Compound	Space group	Functional	Compression modulus [GPa]
Ni2AgSi4	R-3m	r²SCAN	138